| Formula | Symmetry | Functional | Average DOS within approximately ±0.2 eV of the Fermi level [states/eV per atom] |
|---|---|---|---|
| AlCu | P6/mmm | DFT-PBEsol | 0.307 |